Calculated properties

[r2SCAN] CaIn2Sc in P4/mmm, no. 123: formation energy from the elements = -0.49 eV per atom
[r2SCAN] Pb3(IO3)2Cl4 in C2/c: formation energy from the elements = -0.92 eV per atom
[r²SCAN+rVV10] CaGeSe2 in P2_1/m, no. 11: formation energy from the elements = -1.22 eV per atom
[r²SCAN+rVV10] Ge2Se3TeY6 in C2/m, no. 12: formation energy from the elements = -1.73 eV per atom
[r²SCAN+rVV10] C7H2N4O4 in P2_1/c, no. 14: formation energy from the elements = 0.12 eV per atom
[r²SCAN+rVV10] Ag4Cl7Cu in Cm, no. 8: formation energy from the elements = -0.67 eV per atom
[r2SCAN] ZnAlB in P-3m1: formation energy from the elements = 0.02 eV per atom
[r²SCAN+rVV10] Cl7Cs2Sb in Fm-3m, no. 225: formation energy from the elements = -1.51 eV per atom
[r²SCAN+rVV10] C40H16Br2N8O2 in C2, no. 5: formation energy from the elements = 0.13 eV per atom
[r2SCAN] LaMoN3 in P2_1/m, no. 11: formation energy from the elements = -1.07 eV per atom
[r2SCAN] Pt5GaBi in P4/mmm: formation energy from the elements = -0.27 eV per atom
[r²SCAN+rVV10] K3S8TeY3 in R-3m, no. 166: formation energy from the elements = -1.75 eV per atom
[r2SCAN] CaRhSn5 in P4/mmm, no. 123: formation energy from the elements = -0.33 eV per atom
[r2SCAN] InMgZn2 in P4/mmm, no. 123: formation energy from the elements = -0.01 eV per atom
[r²SCAN+U] F6NiTl in P-1, no. 2: formation energy from the elements = -1.91 eV per atom
[r2SCAN] CoMn2Sn in Imm2, no. 44: formation energy from the elements = -0.03 eV per atom
[r2SCAN] Ga3NiY in Pnma, no. 62: formation energy from the elements = -0.62 eV per atom
[r2SCAN] IrPdTi2 in P4/mmm, no. 123: formation energy from the elements = -0.76 eV per atom
[r2SCAN] CaIn6Ir6 in Immm, no. 71: formation energy from the elements = -0.26 eV per atom
[r²SCAN+rVV10] Br4HgRa in I4_1/amd, no. 141: formation energy from the elements = -1.43 eV per atom
[r2SCAN] Sr3Pt3Zn2 in Cmcm: formation energy from the elements = -0.79 eV per atom
[r2SCAN] CrLi2S6Zr2 in C2/m, no. 12: formation energy from the elements = -1.58 eV per atom
[r²SCAN+rVV10] NbMoS4 in Pm: formation energy from the elements = -1.09 eV per atom
[r2SCAN] Ge2Ni5 in C2/c, no. 15: formation energy from the elements = -0.15 eV per atom
[r²SCAN+rVV10] Cs2Cu2HfSe4 in C222, no. 21: formation energy from the elements = -1.16 eV per atom
[r²SCAN+rVV10] C14H13IN2O3 in P-1, no. 2: formation energy from the elements = -0.07 eV per atom
[r²SCAN+rVV10] Yb3Cu2O4Br2 in I4/mmm: formation energy from the elements = -2.21 eV per atom
[r²SCAN+rVV10] C10H8N4O6V in P2_1, no. 4: formation energy from the elements = -0.53 eV per atom
[r²SCAN+rVV10] Y5CTe5 in C2/m: formation energy from the elements = -1.41 eV per atom
[r2SCAN] Zr3Pd2CuAl3 in P-62m: formation energy from the elements = -0.67 eV per atom
[r2SCAN] Al3Rh7 in C2/m, no. 12: formation energy from the elements = -0.62 eV per atom
[r²SCAN+rVV10] Ba2Se4Te in P2_1/m, no. 11: formation energy from the elements = -1.36 eV per atom